TiY2Li3S6 in C2/m
functional: r²SCAN
electron density-of-states effective mass: 1.8 mₑ
CB effective density of states at 300 K: 6.1e+19 cm⁻³
gap to the next-higher conduction band in the same spin channel: 0.12 eV
hole mass: 5.5 mₑ
hole DOS mass mdh: 12 mₑ
effective valence band density of states (300 K): 1.1e+21 cm⁻³

SnZrS4 in Pmn21
functional: r2SCAN+rVV10 shifted to the HSE06 gap
n(0): 2.83
electronic contribution to the dielectric constant: 7.98
RI at 589 nm: 3.33
optical anisotropy Δn in the long-wavelength limit: 0.398
birefringence at 589 nm: 0.771
direct optical absorption onset E_onset at 1 μm⁻¹: 1.73 eV

Pd3FeTi4 in P4/mmm
functional: r²SCAN
mean atomic volume: 15 Å³ per atom

Ga5Ca2Ge in Cmcm
functional: r²SCAN
DOS at the Fermi level: 0.27 per eV per atom